Calculated properties

optB88-vdW//r2SCAN+rVV10 gives pentakis(dimethylamido)tantalum adsorbed on a full inhibitor layer of butanethiol (bound by BuSH → C4H9S* + ½ H2; 6.1 per nm²), less one molecule per cell, on bare Cu(111) (1.48 nm² cell) (remark: not checked against measurements) an energy of molecular adsorption, with negative values meaning bound of -0.81 eV.
r2SCAN+rVV10 gives H2 adsorbed on bare TiC(100) (1.21 nm² cell) (remark: not checked against measurements) an energy of molecular adsorption, with negative values meaning bound of -0.16 eV.
r2SCAN+rVV10 predicts that HfCl4 adsorbed on a full inhibitor layer of aniline (bound by aniline → C6H6N* + H*; 4.5 per nm²), less one molecule per cell, on clean C54-TiSi₂(001) (supercell area of 1.57 nm²) (remark: not checked against measurements; the slab has a lower form) has an energy of molecular adsorption, with negative values meaning bound of -0.85 eV.
optB88-vdW//r2SCAN+rVV10 predicts that WCl5 adsorbed on a full inhibitor layer of aniline (bound by aniline → C6H6N* + ½ H2; 2.0 per nm²), less one molecule per cell, on clean W(110) surface (supercell area of 1.48 nm²) (remark: not checked against measurements) has an energy of molecular adsorption, with negative values meaning bound of -5.98 eV.
HSE06-D3(BJ)//r2SCAN+rVV10 predicts that H2 adsorbed on a full inhibitor layer of ethanethiol (bound by EtSH + OH* → C2H5S* + H2O; 4.5 per nm²) on amorphous Al2O3 with 7.2 OH per nm² (1.11 nm² cell) (remark: r2SCAN+rVV10 missed its lab check on layers' densities and losses; one patch of a glass that a learned potential made; the slab has a lower form) has an energy of molecular adsorption, with negative values meaning bound of -0.06 eV.
RPBE//r2SCAN+rVV10 gives HfCl4 adsorbed on TiN(111), with a full layer of O in the places of the next N, and H on one O in three (0.93 nm² cell) (remark: not checked against measurements; includes a surface proton's move) an energy of molecular adsorption, with negative values meaning bound of 0.16 eV.
optB88-vdW//r2SCAN+rVV10 gives tricarbonyl(trimethylenemethane)ruthenium adsorbed on a full inhibitor layer of 1,3-dimethylimidazol-2-ylidene (bound by IMe → C5H7N2* + ½ H2; 3.8 per nm²) on bare Ru(0001) (1.57 nm² cell) (remark: not checked against measurements) an energy of molecular adsorption, with negative values meaning bound of -0.64 eV.
rev-vdW-DF2//r2SCAN+rVV10 gives dicarbonyl(cyclopentadienyl)(ethyl)ruthenium adsorbed on non-crystalline Si₃N₄ with 4.3 surface NH₂ and 4.3 surface NH per square nanometer (supercell area of 1.16 nm²) (remark: not checked against measurements; one patch of a glass that a learned potential made; the slab has a lower form) an energy of molecular adsorption, with negative values meaning bound of -0.70 eV.
r2SCAN+rVV10 predicts that MoOCl4 adsorbed on 4H-SiC(0001), with one OH on each top Si atom (0.98 nm² cell) (remark: not checked against measurements; an electron probably moves on adsorption; on the hexagonally stacked one of this polytype's two terraces) has an energy of molecular adsorption, with negative values meaning bound of -0.58 eV.
r2SCAN+rVV10 predicts that Mo(C6H6)2 adsorbed on a full inhibitor layer of acetic acid (bound by AcOH → C2H3O* + O* + ½ H2; 3.9 per nm²) on clean Mo(110) surface (supercell area of 1.54 nm²) (remark: not checked against measurements; a structure isn't fully relaxed) has an energy of molecular adsorption, with negative values meaning bound of -1.20 eV.
r2SCAN+rVV10 predicts that bis(cyclopentadienyl)ruthenium adsorbed on amorphous SiO2 with 4.1 OH per nm² (1.45 nm² cell) (remark: not checked against measurements; one patch of a glass that a learned potential made; the slab has a lower form) has an energy of molecular adsorption, with negative values meaning bound of -1.04 eV.
rev-vdW-DF2//r2SCAN+rVV10 gives MoO2Cl2 adsorbed on a full inhibitor layer of bis(dimethylamino)dimethylsilane (bound by SiMe2(NMe2)2 + H* → SiC4H12N* + C2H7N; 2.3 per nm²) on hydroxylated monoclinic ZrO₂(1̄11) facet bearing 4.5 bridging OH groups per square nanometer (supercell area of 1.33 nm²) (remark: not checked against measurements; the reference layer relaxed to a lower form) an energy of molecular adsorption, with negative values meaning bound of -0.29 eV.